compound & space group & system & functional & remark & result \\
\hline
CH3F_ads → CH3_ads + F_ads on silicon-terminated Mo5Si3(110) & - & - & harmonic transition-state theory on RPBE//rev-vdW-DF2 & a structure isn't fully relaxed & log₁₀(k_−1/s⁻¹), reverse step, per site with θ = 1 for each reacting adsorbate, T = 300 °C -7.8; log10 of the reactive sticking coefficient at 300 °C -10.1 \\
wurtzite ZnO & - & lithium interstitial paired with nitrogen replacing oxygen, charge +1, spin 1/2, about Cs symmetry, nucleus: N with 4 Zn at 1.96 to 2.18 Å, part of the defect and with the most spin & HSE06 & - & isotropic part of the nitrogen-14 hyperfine tensor 21.7 MHz; ¹⁴N anisotropic hyperfine constant b (A∥ = a + 2b) 33.3 MHz; CQ(¹⁴N) 5.74 MHz; EFG asymmetry parameter η 0.06; integrated spin magnetization in the atom's Voronoi volume 0.735 electrons; s-orbital spin population in the atom's PAW sphere 0.017 electrons \\
Cl-terminated Si(111) with one Cl per top-layer Si atom & - & etch step (*Si)2SiCl2 + Cl(g) → (*Si)SiCl3 + *Si• (Cl• breaking the Si-Si back bond; once the site has reacted with 1 Cl2), A = 1.15 nm² per surface cell & r2SCAN+rVV10 & an adsorbed atom starts beneath the surface; includes the strain of a crowded layer & r(Si-Cl) at the TS, bond formed 2.77 Å; Si···Si separation in the transition state, a bond that is broken 2.52 Å; lower bound on ν‡, the imaginary frequency at the saddle point 210 cm^-1 \\
baddeleyite (ZrO2) & - & vacancy on the zirconium sublattice paired with tantalum replacing zirconium, charge state -3 & r2SCAN & - & q_Bader(O) for one atom 3.9 Å from the defect center -1.35 e; q_Bader(O) for one atom 4.0 Å from the defect center -1.30 e; q_Bader(Zr) for one atom 4.3 Å from the defect center 2.63 e; q_Bader(Zr) for one atom 4.5 Å from the defect center 2.66 e; q_Bader(Zr) for one atom 5.0 Å from the defect center 2.64 e \\
amorphous gallium-zinc oxide (1:1 Ga:Zn) & - & O atom (bonded to 4 Zn; 3.14 Å from the defect) at an O vacancy holding one H (charge +1; as H on metal; the missing O was bonded to 2 Ga and 1 Zn; nearest metals Ga at 1.8 Å, Zn at 2.1 Å, Ga at 2.8 Å, Zn at 2.9 Å and Ga at 3.2 Å) & LAK on r2SCAN geometries & such values missed their lab check; a learned potential made the glass & NQCC C_Q for ¹⁷O -3.52 MHz \\
reaction Ir(cod)(Cp)* → Ir(Cp)* + cod* on Ir(211) precovered with 5.5 H per nm² & - & 1.82 nm² cell, cod: 1,5-cyclooctadiene & rev-vdW-DF2 & this method missed its lab check on clean surfaces' barriers; the barrier may be far too high, as the path may not begin at the reactant's lowest pose; DFT didn't follow the whole path & ETS − E(gas-phase reactant) -0.63 eV \\
the aqueous cleavage of the Ge-O bond of Ge(OH)3-OGe(OH)3 (a cluster model of GeO2) by acid hydrolysis with H3O⁺ & - & 6 further explicit waters, etchant at 1 mol/L, an alternative to the lowest path found, associative path & ωB97M-V/C-PCM//B3LYP-D4 & this method missed its lab check; probably too high, as the hydronium must stay beside the bond & ΔG‡ at 25 °C (maximum rise in G from the reactants or any prior minimum) 85.1 kJ/mol \\
gas-phase abstraction W((CH3)3CN)2(N(CH3)2)2 + OH → W(CH3C(CH2)(CH3)N)((CH3)3CN)(N(CH3)2)2 + H2O & - & - & r2SCAN-D4//ωB97X-D3(BJ) & the same calculation in ωB97M-V missed its lab check on transition metals' reaction enthalpies & enthalpy of reaction at 298 K -70.5 kJ/mol \\
bare zinc-blende ZnS(110) & - & C atom (bonded to H and 2 C) of intact adsorbed acetylacetone (enol), areal coverage of 0.82 per square nanometer & r2SCAN ΔSCF on r2SCAN+rVV10 geometries & not checked against measurements; less sure, as electrons probably drifted into a level that the hole pulls down & C 1s binding energy shift relative to C bonded to H and 2 C in gas-phase acetylacetone 0.45 eV; final-state (screening) part of the C 1s shift (relative to C bonded to H and 2 C in gaseous Hacac) -1.29 eV \\
SiH(CH3)3 adsorbed on Ru(0001) precovered with 3.1 Me-amd per nm² & - & 1.59 nm² cell, Me-amd: N,N'-dimethylacetamidinate & optB88-vdW//rev-vdW-DF2 & the same calculation in rev-vdW-DF2 missed its lab check on clean surfaces; it may split as it lands; the clean surface's cell may differ in width & weakening of adsorption relative to the clean surface (positive if weaker) -0.05 eV \\
unimolecular decomposition of the isolated V(NCO)4 cation to V(NCO)3 + NCO⁺ & - & - & ωB97M-V//ωB97X-D3(BJ) & not checked against measurements; a structure keeps a stray imaginary mode & dissociation energy at 0 K 5.97 eV \\
α-quartz SiO2 & P3221 & S on O's site next to Zr on Si's site, charge +1, spin 1/2, about C1 symmetry, nucleus: S with 1 Si at 2.13 Å and 1 Zr at 2.75 Å, part of the defect and with the most spin & r2SCAN on HSE06 geometries & - & ³³S quadrupolar coupling constant CQ -38.4 MHz; integrated spin magnetization in the atom's Voronoi volume 0.852 electrons \\
amorphous InGaZnO4 bearing 6.9 OH groups per square nanometer & - & surface Ga atom (bonded to 3 O, and to N of the adsorbate; 1.0 Å below the adsorbate-free surface's top heavy atom) beside the adsorbed product of the step O-H* + O-Zr(NMe2)3* → (O)2Zr(NMe2)2* + HNMe2 (earlier: Zr(NMe2)4 binds at O-H and loses NMe2 as HNMe2), areal coverage of 0.86 per square nanometer & PBEsol ΔSCF on r2SCAN+rVV10 geometries & its lab check passed, but had no case like this; one small patch, and a learned potential made the glass; the surface is metastable, as it has a lower form; the product may have lower forms & Ga 2p3/2 BE shift from the substrate signal 0.40 eV \\
Pca2₁ Hf0.25Zr0.75O2 with 12.5% Sc on cation sites, compensated by vacancies on 3.12% of O sites & - & zero pressure, single Zr21Hf7Sc4O62 SQS realization, lowest switching path found with all atoms free to move independently, 32 f.u. & HSE06 on r2SCAN+rVV10 geometries & - & computed band gap (at the transition state) 5.4 eV \\
GaEt3 adsorbed on fluorinated β-Ga2O3(010), with 2.9 terminal F and 8.7 bridging F per nm² & - & adsorbed as the whole molecule, 0.73 per square nanometre & rev-vdW-DF2//r2SCAN+rVV10 & not checked against measurements; the surface is metastable, as it has a lower form; at best metastable, as a reacted form is lower in r2SCAN+rVV10 & adsorption energy (negative if bound) -1.03 eV \\
amorphous gallium-zinc oxide (5:1 Ga:Zn) & - & O atom (of a hydroxyl; neighbours Ga at 1.92 Å (which has 5 O), Ga at 1.95 Å (4 O); H at 0.989 Å; 0.99 Å from the defect) at interstitial H (charge +1; as a hydroxyl; nearest metals Ga at 2.4 Å, Ga at 2.4 Å, Ga at 2.4 Å, Ga at 2.5 Å and Ga at 2.9 Å), broadening of 1 eV, energy axis shifted so the ZnO peak matches experiment & r2SCAN with a full core hole & not checked against measurements; a learned potential made the glass & O K-edge peak absorption cross section (single peak) 1.64 Mb \\
stibnite Sb2S3 & - & lithium replacing antimony, 4c site, 6-fold coordinated by sulfur, average site–S distance 2.84 Å & r2SCAN+rVV10 with HSE06 band edges & a lower state may be missing & ε(0/2-) − Ev 0.52 eV; Ec − ε(0/2-) 1.31 eV \\
NH3-assisted hydrolysis of the Si–N bond in the silicon nitride cluster model Si(NH2)F2-NHSiH3 in aqueous solution & - & 3 extra explicit H2O, [etchant] = 1 M, associative pathway & ωB97M-V/C-PCM//B3LYP-D4 & this method missed its lab check & ΔG(INT3, adduct) vs. separated reactants at 25 °C 7.5 kJ/mol; ΔG(INT4) vs. separated reactants (adduct, 25 °C) -1.6 kJ/mol; Gibbs free energy at 25 °C of adduct intermediate Int5 referenced to the infinitely separated reactants -28.3 kJ/mol; Gibbs energy of the sixth activated complex (Si-N cleavage) minus the summed Gibbs energies of the isolated reactants at 25 °C -7.8 kJ/mol; Gibbs free energy change from the separated reactants to the product complex at 25 °C -43.9 kJ/mol \\
hydroxylated m-HfO2(-111) with terminal and bridging OH coverages of 2.3 and 2.3 nm⁻² & - & F atom (in F3S; bonded to S; F-S 1.70 Å) of reacted SF4 (split into F3S (on O) and F (on Hf)), areal coverage of 0.76 per square nanometer & r2SCAN+rVV10 & other products may be lower & height along the surface normal, measured from the adsorbate-free slab's topmost heavy atom 2.3 Å \\
reaction Al(hfac)I2* → AlI2* + hfac* on Al/Cu-terminated θ-CuAl2(101) & - & hfac: hexafluoroacetylacetonate & harmonic transition-state theory on optB88-vdW//rev-vdW-DF2 & the same calculation in rev-vdW-DF2 missed its lab check on barriers; DFT didn't follow the whole path & lg(k_fwd/s⁻¹) at 200 °C 6.6; lg(k_fwd/s⁻¹) at 300 °C 7.8; lg(k_fwd/s⁻¹) at 400 °C 8.6; log10 of the reactive sticking coefficient at 300 °C 0.0 \\
MgO with a hydroxylated (111) face carrying bridging OH at an areal density of 13.1 nm⁻² & - & Br atom (no bond to the surface; accepting 3 H bonds from O) of reacted HBr (split into Br (with no bond to the surface) and H (on O)), areal coverage of 1.09 per square nanometer & HSE06 ΔSCF on r2SCAN+rVV10 geometries & not checked against measurements; other products may be lower & ΔBE(Br 3d5/2) vs. Br bonded to H in HBr(g) -6.67 eV \\
amorphous In2O3 & - & In atom (neighbours O at 2.10, 2.11, 2.14, 2.16 and 2.25 Å; nearest metal In at 3.23 Å; 2.61 Å from the defect) at interstitial H (charge +1; as a hydroxyl; nearest metals In at 2.6 Å, In at 2.7 Å, In at 2.7 Å, In at 2.9 Å and In at 2.9 Å) & r2SCAN & not checked against measurements; a learned potential made the glass; without the cell's charged background, about 0.2 eV higher per unit of positive charge; with the core hole its sign may differ & initial-state In 1s core-level binding energy shift relative to the In average in the defect-free film 0.36 eV; In 1s binding energy shift in the initial-state approximation, relative to the same atom without the defect 0.28 eV \\
β-Si3N4 & P63/m & Rh on Si's site, charge -2, spin 3/2, about Cs symmetry, nucleus: N with 2 Si at 1.65 Å and 1 Rh at 2.07 Å, 2.07 Å from the atom with the most spin & PBEsol on HSE06 geometries & - & isotropic part of the nitrogen-14 hyperfine tensor 11.4 MHz; ¹⁴N anisotropic hyperfine constant b (A∥ = a + 2b) 1.23 MHz; CQ(¹⁴N) -1.66 MHz; integrated spin magnetization in the atom's Voronoi volume 0.166 electrons \\
amorphous 1:4:1 indium-gallium-zinc oxide & - & In atom (bonded to 5 O; 3.93 Å from the defect) at an O vacancy (charge +2; the missing O was bonded to 2 Ga and 1 Zn; nearest metals Ga at 2.3 Å, Zn at 2.4 Å, Ga at 2.6 Å, Ga at 3.5 Å and Ga at 3.6 Å) & r2SCAN & not checked against measurements; a learned potential made the glass; without the cell's charged background, about 0.2 eV higher per unit of positive charge; with the core hole its sign may differ & initial-state In 1s core-level binding energy shift relative to the In average in the defect-free film 0.24 eV; In 1s binding energy shift in the initial-state approximation, relative to the same atom without the defect 0.01 eV \\
F diffusion along the coincidence interface of Rh(111) with β-Si3N4(0001) & - & matched at 25:3 surface cells, rotated by 30°, Si3N4 strained by 2% and 2% & PBEsol & the same calculation in r2SCAN missed its lab check; an idealized interface & substitutional fluorine energy relative to the most stable fluorine state there 0.01 eV; energy of the F_Rh–v_Rh pair above the most favourable F configuration there 0.18 eV \\
MoN & #62 & migration of the chlorine interstitial, Cl on the N site with that N atom displaced, slowest direction, along [001] & r2SCAN+rVV10 + harmonic transition-state theory on rescaled r2SCAN geometries and vibrations & not checked against measurements; the small cell strains the interstitial, raising its energy; the small cell strains the saddle, raising its energy; an unconverged hop may be higher; a lower path may have been missed; most of the impurity would be trapped at vacancies, so a measured diffusivity would be lower & log₁₀ D (D in m²/s) at 100 °C -75.8; log₁₀ D (D in m²/s) at 400 °C -44.9; log₁₀ D (D in m²/s) at 800 °C -30.6; Arrhenius activation energy Ea of diffusion at 400 °C 5.14 eV; log₁₀ of the diffusivity prefactor in m²/s at 400 °C -6.4 \\
non-polar orthorhombic (Pbcn) HfO2 with Y on 6.25% of the cation sites and compensating vacancies on 1.56% of the O sites & - & clamped to the polar phase's (001) plane at -3% biaxial strain, in its own lowest orientation, one quasi-random Hf30Y2O63 cell & HSE06 on r2SCAN+rVV10 geometries & not checked against measurements & shift of the highest occupied level from its position in the polar Pca2_1 film, using anion alignment -0.35 eV; CBM relative to the polar Pca21 film's CBM, anion-aligned -0.36 eV \\
pristine Pt(111) & - & ordered monolayer of the phosphonic acid C18H39O3P (R-PO(OH)2 → RPO3H* + ½ H2, R = octadecyl), grafting density 3.75 molecules/nm², 1 per simulation cell & rev-vdW-DF2 & not checked against measurements & reaction energy per molecule relative to the uncoated surface and gas-phase molecules (negative = favorable) -2.30 eV; monolayer formation energy per unit area from the uncoated surface and the gas (negative if favourable) -8.6 eV/nm²; work function of the bare surface 5.99 eV \\
4H-SiC & #186 & interstitial carbon paired with gallium replacing silicon, energetically preferred configuration in each charge state & HSE06 & its two charges lie on unlike sites or axes; not checked against measurements & ε(+1/0) − E_VBM at ΔV/V = -1.5% (hydrostatic) 1.542 eV; ε(+1/0) − E_VBM at ΔV/V = +1.5% (hydrostatic) 1.543 eV; thermodynamic transition level ε(+1/0) relative to the valence band maximum under -2% biaxial strain in the (001) plane 1.810 eV; thermodynamic transition level ε(+1/0) relative to the valence band maximum under +2% biaxial strain in the (001) plane 1.164 eV; (+1/0) charge transition level above the VBM at -1% strain under uniaxial stress along [100], most favorable defect orientation 1.480 eV; (+1/0) charge transition level above the VBM at +1% strain under uniaxial stress along [100], most favorable defect orientation 1.328 eV \\
surface-hydroxylated α-Al2O3(0001) with bridge-bonded OH at an areal density of 15.3 nm⁻² & - & band of the Mo-F stretch of F bonded to Mo (mixed with the Al-O stretch of OH bonded to two Al; one mode per cell) at the reacting site before the step O-H* + (O)2MoF4* → (O)3MoF3* + HF (earlier: MoF6 binds at O-H and loses F as HF, then the grafted group loses F as HF to another O-H), A_cell = 1.4 nm² & PBEsol & not checked against measurements; less sure, as it couples to atoms that were held & infrared intensity per cell for polarization perpendicular to the surface 0.1 km/mol \\
amorphous indium-zinc oxide (1:2 In:Zn) & - & O atom (bonded to 1 In and 3 Zn at 2.01 to 2.21 Å), non-defective cell, melt-quench realization 4 & LAK on r2SCAN geometries & such values missed their lab check; a learned potential made the glass; the sign means little, as η is near 1 & NQCC C_Q for ¹⁷O 2.66 MHz \\
gaseous Ir(NMe2)3 & - & name: tris(dimethylamido)iridium & binary-encounter-Bethe (BEB) theory on G0W0 levels//ωB97X-D3(BJ) & not checked against measurements & total electron-impact ionization cross section at 50 eV 34.7 Å²; total electron-impact ionization cross section at 70 eV 36.1 Å²; total electron-impact ionization cross section at 100 eV 34.8 Å²; total electron-impact ionization cross section at 200 eV 27.3 Å²; total electron-impact ionization cross section at 500 eV 15.9 Å²; total electron-impact ionization cross section at 1000 eV 9.63 Å² \\